formula & space group & system & method & remark & result \\
\hline
Nb₅Pd₄As₄(110) surface & I4/m & 7.4 Å thick film & DFT-PBEsol & - & density of electronic states g(E) within roughly 0.2 eV on either side of the Fermi level 0.459 states/eV per atom \\
PtCu3 & I4/mmm & (100) surface, 9.3 Å film & rev-vdW-DF2 & doubtful & density of electronic states g(E) within roughly 0.2 eV on either side of the Fermi level 0.309 states/eV per atom \\
Mg₃ZnAl(110) surface & C2/m & 8.3 Å thick film & rev-vdW-DF2 & - & density of electronic states g(E) within roughly 0.2 eV on either side of the Fermi level 0.476 states/eV per atom \\
Hf₅RuRh₄ & - & slab cut parallel to the (110) plane, ~9 Å thick, outermost Rh replaced by Cu & DFT-PBEsol & - & density of electronic states g(E) within roughly 0.2 eV on either side of the Fermi level 1.017 states/eV per atom \\
HfMn₂P₂(100) surface & I4/mmm & 5.7 Å thick film & r2SCAN+rVV10 & - & density of electronic states g(E) within roughly 0.2 eV on either side of the Fermi level 0.497 states/eV per atom; spin polarisation of the electronic states near the Fermi level -30.95 %; largest on-site spin moment 3.441 μ_B \\
RhSn₄(101) surface & P4/nbm & 8.5 Å thick film & DFT-PBEsol & - & density of electronic states g(E) within roughly 0.2 eV on either side of the Fermi level 0.477 states/eV per atom \\
Pt₇SnSb₂(100) surface & I4/mmm & 5.9 Å thick film & DFT-HSE06 & - & density of electronic states g(E) within roughly 0.2 eV on either side of the Fermi level 0.503 states/eV per atom \\
Hf₅RhSb₂(101) surface & I4/mcm & 7.3 Å thick film & DFT-PBEsol & - & density of electronic states g(E) within roughly 0.2 eV on either side of the Fermi level 1.077 states/eV per atom \\
Mg₂Tl(101̄0) surface & P6̄2m & 7.0 Å thick film & DFT-HSE06 & doubtful & density of electronic states g(E) within roughly 0.2 eV on either side of the Fermi level 0.222 states/eV per atom \\
Ca₃Ag₂Zn(101) surface & P4/mmm & 10.3 Å thick film & DFT-r2SCAN & - & density of electronic states g(E) within roughly 0.2 eV on either side of the Fermi level 0.668 states/eV per atom \\
ZrPdAg & I4mm & (110) surface, 9.8 Å film & DFT-PBEsol & - & density of electronic states g(E) within roughly 0.2 eV on either side of the Fermi level 0.613 states/eV per atom \\
Sr₄IrAu & P4/mmm & - & optPBE-vdW & - & density of electronic states g(E) within roughly 0.2 eV on either side of the Fermi level 0.225 states/eV per atom \\
Hf₅MnFe₄ & P4/mmm & - & DFT-PBEsol & - & density of electronic states g(E) within roughly 0.2 eV on either side of the Fermi level 0.453 states/eV per atom \\
Ag2AsSe3 & Imm2 & (010) surface, 6.0 Å film & r2SCAN+D4 & doubtful & density of electronic states g(E) within roughly 0.2 eV on either side of the Fermi level 0.366 states/eV per atom \\
InSn₂ & - & slab cut parallel to the (001) plane, ~7 Å thick, outermost Sn replaced by Si & PBEsol+SOC & doubtful & density of electronic states g(E) within roughly 0.2 eV on either side of the Fermi level 0.421 states/eV per atom \\
Pt₃Pd₂Zn₄(101̄0) surface & P3̄m1 & 11.1 Å thick film & BLYP & - & density of electronic states g(E) within roughly 0.2 eV on either side of the Fermi level 0.360 states/eV per atom \\